Computed values

α-cristobalite SiO2(101) surface with 4.9 single silanol groups per nm², band of the bend of OH bonded to Si (mixed with the Si-O stretch of OH bonded to Si; motion of the slab's own bonds; the 3rd highest in wavenumber of 3 such; 2 modes per cell) at the reacting site before the step Hf-O-H* + HfCl4 → Hf-O-HfCl3* + HCl (earlier: HfCl4 binds at O-H and loses Cl as HCl, then H2O replaces the grafted group's Cl with OH, releasing HCl (three times)), cell covering 1.6 square nanometres
functional: r²SCAN+rVV10
remark: such values missed their lab check in r2SCAN+rVV10
intensity-weighted mean harmonic frequency: 886 cm^-1